Calculated properties

Formula & Symmetry & Functional & Reflectance (450 nm) [%] & Reflectance (550 nm) [%] & Reflectance (633 nm) [%] & Reflectance (650 nm) [%] \\
\hline
PtInGa4 & #11 & DFT (r2SCAN) & 73 & 73 & 74 & 74 \\